Computed values

| compound | symmetry | system | theory | remark | result | lab value |
|---|---|---|---|---|---|---|
| Pa2Sn5Ge | P4/mmm | - | r2SCAN meta-GGA | the magnetic order is undecided | largest atomic magnetic moment 0.45 μB; saturation magnetization 0.00 T; abs(P(E_F)) 0.00 %; energy by which FM order is favored over the best competing order -3 meV per magnetic atom | - |
| AlGaAs2 | I-42d | temperature: 300 | Boltzmann equation in PET-MAD, on a structure that the potential relaxed and DFT didn't | - | coherence fraction κ_C/κ_L at room temperature (MLIP, BTE) 0.70 %; 4-phonon scattering normalised by total scattering for heat-transporting modes at room temperature (phonon Boltzmann equation, MLFF) 11.1 %; cutoff MFP giving half of the total lattice thermal conductivity at room temperature by the BTE with a machine-learned force field 322.5 nm; a-axis lattice thermal conductivity at room temperature (BTE, machine-learned potential) 36.19 W/(m K); κ_lat along the b axis at room temperature from the phonon Boltzmann equation with a machine-learned potential 36.19 W/(m K); c-axis lattice thermal conductivity at room temperature from the Boltzmann transport equation with a machine-learned potential 34.83 W/(m K) | Al0.5Ga0.5As (alloy, F-43m): thermal conductivity 11 W/(m K) (alloy) |
| SnZn2P2Te(116) slab | I-4m2 | - | r2SCAN meta-GGA | - | specific surface energy 0.61 J/m2 | - |
| Ti3Mg2C2O3 | R-3m | - | r2SCAN meta-GGA | - | cell volume per atom 9.8 Å³/atom | - |
| Ir3Co2Fe3(102) slab | P4/mmm | - | r2SCAN meta-GGA | - | work function Φ 4.47 eV | - |
| PbRb2O3 | C2/m | - | HSE06 hybrid DFT | - | theoretical E_gap 2.09 eV | - |
| V2SiO4 | Pmma | - | r²SCAN+U | - | incompressibility 163 GPa | - |
| Au2SiTe3 | Cc | - | r²SCAN+rVV10 | - | shear modulus 16 GPa; Young's modulus 42 GPa | - |
| SnTe2S8O18F6 | P-1 | - | HSE06+D3 | - | total magnetic moment per atom 0.00 μB per atom | - |
| CaGa2O4 | Fd-3m | carriers: electrons | PBEsol, with the gap widened to HSE06's | - | high-frequency dielectric constant with the band gap corrected to the HSE06 value 3.5; static dielectric constant ε_0 with a scissor correction to the HSE06 gap 11.4 | - |
| MnCaSiS4 | Cmcm | - | r2SCAN meta-GGA | - | heat of formation -1.29 eV/atom | - |
| Zr2YLi2N4 | R-3m | - | GGA-PBEsol | - | cell volume per atom 11.3 Å³/atom | - |